Computed values

Compound; Functional; Remark; Result
As2Te3(001) covered by BaO(100), fit 2; r2SCAN+rVV10; -; "work of separation per unit area 0.574 J m-2; d_min (film–substrate) 1.78 Å; dipole potential step across the interface -2.00 eV"
Cu(001)/WO3(−101) (monoclinic tungsten trioxide type); r2SCAN+rVV10; this method failed a lab check: a work of adhesion's change between two substrates; "interface separation energy 0.860 J m-2; W_ad (capped at 2γ_metal) 0.860 J m-2; contact angle 125 degrees"